r²SCAN predicts that CuRhNiSr (R3m) has an atomic volume of 19.6 A^3/atom.
r²SCAN gives CuFe₂La₅ (I4/mcm) an atomic volume of 27.5 A^3/atom.
r2SCAN+U+rVV10 predicts that Fe₂Cs₃Br₈ (C2/m) has an atomic volume of 37.1 A^3/atom.
r²SCAN predicts that In₆Sr₂RaO₁₂ (P6̄) has an atomic volume of 13.8 A^3/atom.
r²SCAN gives Zr2IrGa2 (P4/mbm) an atomic volume of 17.5 A^3/atom.
r²SCAN predicts that Sn₂In₃PtY₃ (P6̄2m) has an atomic volume of 24.4 A^3/atom.
r2SCAN+U predicts that VMnLi₂F₆ (R3) has an atomic volume of 11.0 A^3/atom.
r²SCAN gives Rh6InGa5 (Cmmm) an atomic volume of 14.1 A^3/atom.